When AuGa (space group Pnma) is calculated with r²SCAN, the Im ε_inter at ħω = 3 eV is 11 and the Im ε_inter at ħω = 5 eV is 4.0. When Zr4CNS2 (space group P-3m1) is calculated with r²SCAN, the Im ε_inter at ħω = 3 eV is 10 and the Im ε_inter at ħω = 5 eV is 7.0.